First-principles data

compound	system	method	remark	mean H-Si ICOHP for added hydrogen bonded to 1 Si [eV]	average H–Si ICOBI of added H atoms coordinated to 1 Si
initially clean Si(100)-p(2×2) with buckled dimers after adsorption of 3.4 HF molecules per nm²	1.18 nm² slab cell	r2SCAN+rVV10	from a provisional projection	-6.13	0.94